First-principles data

We ran GGA-PBEsol on a neutral Al-on-Mg antisite in CaMgAl₄ (F-43m) (48-atom supercell, referenced to the pure elements) (remark: doubtful) and found that its E_form is 0.67 eV.
When neutral B in an interstitial position in Ba₃Cu₄P₄ (P-3m1) (33-atom supercell, referenced to the pure elements) is calculated with DFT-LDA (remark: doubtful: it includes the strain energy of another functional's geometry), the E_form is -0.06 eV.
When a neutral In-on-Al antisite (next to 3 P and 1 Sb) in ordered In₀.₆Al₀.₄P₀.₈Sb₀.₂ (Cm) (30-atom supercell, referenced to the pure elements) is calculated with GGA-PBEsol, the E_form is 0.25 eV.
When a neutral Pd vacancy (site 4 of 5) in NbPd14Al (P4/mmm) (32-atom cell, from the pure elements) is calculated with SevenNet-0 (machine-learned potential), the E_form is 0.92 eV.
When a neutral missing Fe atom in NbFe₄Pd (F-43m) (24-atom supercell, referenced to the pure elements) is calculated with r2SCAN meta-GGA, the E_form is 1.62 eV.
When a neutral As interstitial in In2Ga2AsSb3 (Pm) (32-atom cell, from the pure elements) is calculated with r²SCAN+rVV10 (remark: doubtful: it includes the strain energy of another functional's geometry), the E_form is 1.32 eV.
We ran GGA-PBEsol on a neutral Mn vacancy (6-fold site) in Mn7CdO12 (Im-3) (40-atom cell, from the pure elements) and found that its E_form is 2.49 eV.
We ran DFT-LDA on a neutral Al vacancy (site 1 of 2) in Al2TaNbO8 (Cm) (36-atom cell, from the pure elements) (remark: doubtful: it includes the strain energy of another functional's geometry) and found that its E_form is 14.10 eV.
When a neutral missing Ga atom (site 5 of 5) in Ga₅AlAs₂Sb₄ (Cm) (36-atom supercell, referenced to the pure elements) is calculated with r²SCAN+D4 (remark: doubtful), the E_form is 2.11 eV.
We ran MACE-MPA-0 (machine-learned potential) on a neutral missing Si atom (site 5 of 5) in ordered MoGe₀.₇₅Si₁.₂₅ (P4mm) (48-atom supercell, referenced to the pure elements) and found that its E_form is 2.62 eV.
When a neutral native In interstitial in In₅NP₄ (Cm) (30-atom supercell, referenced to the pure elements) is calculated with PET-OMat-S+D3(BJ) (machine-learned potential), the E_form is 0.46 eV.
When a neutral missing Ge atom (site 3 of 3) in Ge₅Si₇ (P2) (48-atom supercell, Ge-rich conditions) is calculated with WC (remark: doubtful: it includes the strain energy of another functional's geometry), the E_form is 3.29 eV.